DFT results

Calculations on a Fm-3m CaF2(111)/R-3m Bi2Te3(0001) stack with r²SCAN+rVV10 with HSE06 band edges yield a valence-band edge of CaF2 above that of Bi2Te3 of -4.45 eV and a conduction-band edge of CaF2 above that of Bi2Te3 of 4.96 eV.

Calculations on a Pnma Cd2GeAs4(100)/P6_3mc ZnS(10-10) [4H polytype] stack with r²SCAN+rVV10 with HSE06 band edges yield a valence-band edge of Cd2GeAs4 above that of ZnS of 1.39 eV and a conduction-band edge of Cd2GeAs4 above that of ZnS of -1.32 eV.

With r²SCAN+rVV10 with HSE06 band edges, we obtain for a Pnnm FeSe2(010)/I-42d SiO2(100) stack a valence-band edge of FeSe2 above that of SiO2 of 3.85 eV and a conduction-band edge of FeSe2 above that of SiO2 of -2.42 eV.

Calculations on I-42d ZnGeP2(101) on I-42d CuGaSe2(101), fit 2 with r²SCAN+rVV10 (remark: this method missed its lab check) yield a valence-band edge of ZnGeP2 above that of CuGaSe2 of -0.11 eV.

With r²SCAN+rVV10 with HSE06 band edges, we obtain for a F-43m InAs(110)/Pbca PdSe2(001) stack (remark: this method missed its lab check) a valence-band edge of InAs above that of PdSe2 of -0.06 eV and a conduction-band edge of InAs above that of PdSe2 of -0.38 eV.

With r²SCAN+rVV10 with HSE06 band edges, we obtain for a P-4m2 AlInP2(001) [zincblende (100)]/I4mm Pb2ZrTiO6(110) [perovskite (100)] stack a valence-band edge of AlInP2 above that of Pb2ZrTiO6 of 1.94 eV and a conduction-band edge of AlInP2 above that of Pb2ZrTiO6 of 1.01 eV.

Calculations on I-42m Cu2CdSnTe4(101) on P3121 GeO2(10-10) with r²SCAN+rVV10 with HSE06 band edges yield a valence-band edge of Cu2CdSnTe4 above that of GeO2 of 4.92 eV and a conduction-band edge of Cu2CdSnTe4 above that of GeO2 of -0.07 eV.

Calculations on P4mm BaTiO3(110) on F-43m CdTe(110) with r²SCAN+rVV10 with HSE06 band edges yield a valence-band edge of BaTiO3 above that of CdTe of -1.95 eV and a conduction-band edge of BaTiO3 above that of CdTe of 0.04 eV.

With r²SCAN+rVV10 with HSE06 band edges, we obtain for a Fm-3m Cs2TeBr6(111)/R-3m Bi2Te3(0001) stack a valence-band edge of Cs2TeBr6 above that of Bi2Te3 of -1.07 eV and a conduction-band edge of Cs2TeBr6 above that of Bi2Te3 of 1.28 eV.

With r²SCAN+rVV10 with HSE06 band edges, we obtain for an I-42m Cu2CdGeTe4(110)/R-3m Ge4As2Te7(0001) stack (remark: this method missed its lab check) a valence-band edge of Cu2CdGeTe4 above that of Ge4As2Te7 of -0.24 eV and a conduction-band edge of Cu2CdGeTe4 above that of Ge4As2Te7 of 0.09 eV.

With r²SCAN+rVV10 with HSE06 band edges, we obtain for a P4_2/mnm FeGa3(001)/Imma SiB3(100) stack a valence-band edge of FeGa3 above that of SiB3 of 0.73 eV and a conduction-band edge of FeGa3 above that of SiB3 of -0.52 eV.

With r²SCAN+rVV10 with HSE06 band edges, we obtain for a Pna2_1 CdP2(100)/Fm-3m PbTe(100) stack (remark: this method missed its lab check) a valence-band edge of CdP2 above that of PbTe of -0.19 eV and a conduction-band edge of CdP2 above that of PbTe of 1.71 eV.

With r²SCAN+rVV10 with HSE06 band edges, we obtain for a P6_3mc InN(10-10)/Pbca ZnAs(001) stack a valence-band edge of InN above that of ZnAs of -1.24 eV and a conduction-band edge of InN above that of ZnAs of -1.46 eV.

With r²SCAN+rVV10 with HSE06 band edges, we obtain for a Fd-3m C(110)/F-43m BeSe(110) stack (remark: this method missed its lab check) a valence-band edge of C above that of BeSe of 0.34 eV.

Calculations on a P4/nmm SnO(001)/P4_32_12 SiO2(001) stack with r²SCAN+rVV10 with HSE06 band edges yield a valence-band edge of SnO above that of SiO2 of 4.82 eV and a conduction-band edge of SnO above that of SiO2 of -2.53 eV.

Calculations on a P-4m2 Si3Ge(112) [diamond structure (110)]/R-3m GeSb2Te4(0001) stack with r²SCAN+rVV10 with HSE06 band edges (remark: this method missed its lab check) yield a valence-band edge of Si3Ge above that of GeSb2Te4 of -0.31 eV and a conduction-band edge of Si3Ge above that of GeSb2Te4 of 0.39 eV.